| formula | symmetry | functional | CIELAB lightness L* | CIE 1976 a* coordinate | CIE b* | chroma C* |
|---|---|---|---|---|---|---|
| RhPdTe | P21/m | r²SCAN | 77 | 1 | 2 | 2 |
| Nb2LiB6 | P6/mmm | r²SCAN | 78 | 2 | 3 | 4 |